tetragonal Ca<sub>2</sub>Eu<sub>2</sub>In<sub>2</sub>N (I4<sub>1</sub>/amd), (001) surface
functional: DFT (r2SCAN)
E<sub>surf</sub>: 0.8 J m⁻²

tetragonal SbXe<sub>8</sub>I<sub>7</sub>F<sub>56</sub> (I4), (112) surface
functional: r2SCAN+rVV10
E<sub>surf</sub>: 0.2 J m⁻²

trigonal BaSrAu<sub>2</sub>Bi<sub>2</sub> (P-3m1), (01-11) surface
functional: r2SCAN+rVV10
E<sub>surf</sub>: 0.7 J m⁻²

orthorhombic Ni<sub>3</sub>(AsO<sub>4</sub>)<sub>2</sub>, (111) surface
functional: DFT (r2SCAN)
E<sub>surf</sub>: 1.2 J m⁻²